DFT-r2SCAN gives wurtzite AlN with B on 8.33% of the cation sites and Y on 8.33% of the cation sites (stress-free, one quasi-random Al40B4Y4N48 cell, uniform polarization reversal through the layered hexagonal structure) a spontaneous polarization Ps (half the switched charge along c) of 130.9 μC/cm2.

r2SCAN+rVV10 predicts that partially Cl-substituted Ge(100)-(2×1):H (one H per dimer atom, 1.6 H nm⁻² exchanged for Cl) (1.28 nm² cell) (remark: this method missed its lab check on level shifts) has a ΔE_vac vs. the unmodified surface (referenced to the potential deep in the slab) of 0.59 eV.

HSE06 on r2SCAN geometries predicts that an O atom (bonded to 1 In, 1 Ga and 1 Zn; 1.70 Å from the defect) at interstitial H (charge -1; as a hydroxyl; nearest metals Zn at 2.4 Å, Ga at 2.6 Å, Zn at 2.6 Å, Ga at 2.7 Å and Zn at 2.8 Å) in non-crystalline In–Ga–Zn oxide with [In]:[Ga]:[Zn] = 1:1:4 (remark: such values missed their lab check; a learned potential made the glass; the structure isn't a minimum in HSE06; it may ionize in a larger cell; metals trap two of the electrons, and in HSE06 such forms are almost never as stable as charge +1; includes a lasting rearrangement of the glass) has a ¹⁷O quadrupolar coupling constant C_Q of 3.52 MHz.

harmonic transition-state theory on rev-vdW-DF2 predicts that the elementary step NH₃* → NH₂* + H* on the Ru(0001) surface precovered by 1.9 Me-amd nm⁻² (1.59 nm² cell, Me-amd: N,N'-dimethylacetamidinate) (remark: this method missed its lab check on clean surfaces' barriers) has a log₁₀ of the forward rate constant kf (s⁻¹) at 200 °C of 0.6, a log₁₀ of the forward rate constant kf (s⁻¹) at 300 °C of 2.6, a log₁₀ of the forward rate constant kf (s⁻¹) at 400 °C of 4.0 and a base-10 logarithm of the per-site reverse rate constant in s⁻¹ at 300 °C and unit coverages of 1.4.

PBEsol on HSE06 geometries predicts that Au on Al's site in alpha-Al2O3 in R-3c (charge +1, spin 1/2, about C1 symmetry) has a summed spin population Σρ(Al) of 0.00 electrons, a summed spin population Σρ(Au) of 0.39 electrons and a summed spin population Σρ(O) of 0.61 electrons.

r2SCAN with semicore states gives a Ga atom (bonded to 4 O at 1.85 to 1.88 Å) (the lower in coupling of 2 such) in a-InGaO (In:Ga = 1:5) (defect-free, quenched sample 5) (remark: such values missed their lab check; a learned potential made the glass) a ⁷¹Ga quadrupolar coupling constant C_Q of 7.4 MHz.

HSE06 on r2SCAN geometries gives a Zn atom (bonded to 4 O; 3.92 Å from the defect) at an O vacancy holding one H (charge -1; as H on metal; the missing O was bonded to 3 In and 1 Zn; nearest metals Zn at 1.7 Å, In at 1.9 Å, In at 2.7 Å, Zn at 3.1 Å and In at 3.2 Å) in non-crystalline In–Ga–Zn oxide with [In]:[Ga]:[Zn] = 5:1:6 (remark: such values missed their lab check; a learned potential made the glass; metals trap two of the electrons, and in HSE06 such forms are almost never as stable as charge +1; the sign means little, as η is near 1) a ⁶⁷Zn quadrupolar coupling constant C_Q of -13.0 MHz.

RPBE predicts that adsorption of C₂H₄ on Ta-terminated θ-TaN(0001) (bare) (coverage 1.12 per nm², intact) (remark: the surface is metastable, as it has a lower form) has a minimum C-Ta distance between adsorbate C and surface Ta of 2.30 Å.

ωB97X-D3(BJ) gives the SiHCl(CH₃)₂ + SiH₄ → SiH₂ClCH₃ + SiH₃CH₃ ligand-exchange transition state in the gas phase (singlet path) an interatomic distance R(Si-C) of the incipient bond of 2.06 Å and a MBO(Si···C) for the bond being formed of 0.64.

LAK on r2SCAN geometries gives an O atom (bonded to 3 In; 2.82 Å from the defect) at two interstitial H from a split H2 (charge 0; as one H on metal and a hydroxyl; the metals nearest to either H are Zn at 1.7 Å, In at 2.1 Å, In at 2.6 Å, In at 2.8 Å and In at 2.9 Å) in a-InZnO (In:Zn = 2:1) (remark: such values missed their lab check; a learned potential made the glass) a ¹⁷O quadrupolar coupling constant C_Q of 4.71 MHz.

ωB97X-D3(BJ) gives the transition state of the gas-phase insertion TaH3Cp2 + SiF2 → TaH2(SiHF2)Cp2 (singlet path) a distance between the Ta and H atoms of the bond being broken of 1.82 Å, a bond order (Mayer) of the Ta–H bond undergoing cleavage of 0.52, an interatomic distance R(Ta-Si) of the incipient bond of 2.86 Å, a MBO(Ta···Si) for the bond being formed of 0.78, an interatomic distance R(Si-H) of the incipient bond of 1.78 Å and a MBO(Si···H) for the bond being formed of 0.39.

DFT-HSE06 gives iridium at the tin position in rutile stannic oxide (net spin 1 μB at charge +2 and 2 μB at charge +1) (remark: such values missed their lab check) a PL FWHM (0 K, electron capture, initial charge +2) of 0.49 eV.

RPBE on r2SCAN geometries gives vacancy-mediated silver diffusion in OsAl in Pm-3m, cubic (on Os's site, paired with a vacancy of Os) (remark: the same calculation in r2SCAN missed its lab check; an upper bound) a Q at fixed vacancy concentration of 2.63 eV.

r2SCAN+rVV10 gives a rock-salt MgO supercell with 1 of its 16 Mg atoms replaced by Zn (stress-free, space group Im-3m) (remark: not checked against measurements) a mean distance between magnesium and its coordinating neighbours of 2.094 Å, a min. Mg bond length of 2.070 Å, an ECN of Mg of 6, a largest deviation of Mg from its ideal lattice site of 0.00 Å, a mean distance between zinc and its coordinating neighbours of 2.122 Å and a min. Zn bond length of 2.122 Å.

HSE06 on r2SCAN geometries predicts that an O atom (bonded to 3 Ga; 2.82 Å from the defect) at an O vacancy (charge 0; the missing O was bonded to 2 Ga and 1 Zn; nearest metals Ga at 1.5 Å, Ga at 1.6 Å, Zn at 2.7 Å, Ga at 3.0 Å and Ga at 3.5 Å) in non-crystalline In–Ga–Zn oxide with [In]:[Ga]:[Zn] = 1:4:1 (remark: such values missed their lab check; a learned potential made the glass) has a ¹⁷O quadrupolar coupling constant C_Q of 6.51 MHz.

r2SCAN on HSE06 geometries gives silver at the gallium position in GaN (gallium(III) nitride) (charge +1, spin 3/2, about C3v symmetry, nucleus: N with 4 Ga at 1.93 to 1.96 Å, 4.93 Å from the atom with the most spin, mean of 6 alike) a ¹⁴N NQCC of 0.18 MHz and a Voronoi spin population of the atom of 0.040 electrons.

B2GP-PLYP-D3(BJ)//ωB97X-D3(BJ) gives the gas-phase dissociative ionization e⁻ + As(NH2)(NHtBu)2 → As(NH2)(NHtBu)⁺ + NHtBu + 2 e⁻ (remark: not checked against measurements) a 0 K thermochemical limit for the reaction of 8.59 eV.

r2SCAN molecular dynamics gives one impact of a neutral 25 eV Cl atom on fluorinated (-111)-oriented surface of monoclinic-phase HfO₂ with fluorine at 18.3 atoms per square nanometre (incident along the normal, on a line that passes 1.14 Å from F 1.0 Å above the top and 1.30 Å from Hf 0.5 Å below the top, slab at 0 K, depths below the host's highest atom, negative above it) (remark: one trajectory, not a mean) an E_kin,proj(t = 35.4 fs) of 6.96 eV, an E_kin,proj(t = 41.6 fs) of 5.26 eV, an E_kin,proj(t = 74.3 fs) of 2.95 eV, an E_kin,proj(t = 106.4 fs) of 2.18 eV, an E_kin,proj(t = 152.2 fs) of 1.01 eV and an E_kin,proj(t = 211.3 fs) of 0.73 eV.

RPBE on r2SCAN geometries predicts that an additional niobium atom in the amorphous ZrB₂ matrix (relaxed from the largest voids, mean over sites) (remark: the same calculation in r2SCAN missed its lab check; a learned potential made the glass; single hops understate the barrier to diffusion) has a smallest single-jump activation barrier of 1.83 eV and a transition-state solution energy for the easiest hop, relative to bulk niobium of 2.06 eV.

LC-ωPBE-D3(BJ)/SMD//B3LYP-D4 gives the aqueous cleavage of the Hf-N bond of Hf(NH2)3-NHHf(NH2)3 (a cluster model of a nitrogen-rich nitride of Hf) by HF2⁻ (3 further explicit waters, etchant at 1 mol/L, a path on which the metal first binds the new group) (remark: this method missed its lab check; includes the metal's uptake of water; the metal may hold too few waters; forms with a further bridge, which can be much lower, were left out) a relative free energy of the second transition structure (H transfer) at 25 °C, with the sum of the isolated reactants set to zero of -400.8 kJ mol⁻¹ and a ΔG(TS3, Hf–F formation) vs. separated reactants at 25 °C of -376.1 kJ mol⁻¹.

DFT-r2SCAN gives ZnS (zinc(II) sulfide) in P6₃mc, hexagonal (wurtzite structure, in tension along [10-10], other stresses relaxed) an interatomic distance of the most elongated Zn-S neighbor pair at 0% strain in tension of 2.335 Å, an interatomic distance of the most elongated Zn-S neighbor pair at 1% strain in tension of 2.343 Å, an interatomic distance of the most elongated Zn-S neighbor pair at 2.5% strain in tension of 2.355 Å, an interatomic distance of the most elongated Zn-S neighbor pair at 5% strain in tension of 2.378 Å, an interatomic distance of the most elongated Zn-S neighbor pair at 7.5% strain in tension of 2.408 Å and an interatomic distance of the most elongated Zn-S neighbor pair at 10% strain in tension of 2.445 Å.

HSE06 ΔSCF on r2SCAN+rVV10 geometries predicts that a surface Mg atom (bonded to 5 O, and to Cl of the adsorbate; 0.1 Å above the adsorbate-free surface's top heavy atom; one of 3 alike) beside intact adsorbed SiHCl3 on clean (100) surface of MgO (coverage 0.71 per nm²) (remark: its lab check passed, but had no case like this; a bond of the surface opens) has a Mg 2p3/2 BE shift from the substrate signal of 0.79 eV.

r2SCAN with semicore states gives the 102 O atoms in non-crystalline In–Ga–Zn oxide with [In]:[Ga]:[Zn] = 3:2:1 (defect-free, quenched sample 3) (remark: such values missed their lab check; a learned potential made the glass) an average absolute nuclear quadrupole coupling constant C_Q of ¹⁷O across all sites of 3.64 MHz, a mean absolute ¹⁷O quadrupolar coupling constant C_Q over the 49 sites coordinated by 3 metal atoms of 4.68 MHz and a mean absolute ¹⁷O quadrupolar coupling constant C_Q over the 52 sites coordinated by 4 metal atoms of 2.69 MHz.

harmonic transition-state theory on r2SCAN+rVV10//rev-vdW-DF2 gives the reaction CH₃CH₂OH* → CH₃CHOH* + H* on Rh(111) precovered with 1.3 hfac per nm² (1.57 nm² cell, hfac: hexafluoroacetylacetonate) (remark: the same calculation in rev-vdW-DF2 missed its lab check on clean surfaces' barriers; any barrier to entering the layer is left out; the slab's lower magnetic state isn't used) a log10(reaction probability per collision from the gas) at 300 °C, site blocking by the layer ignored of 0.0.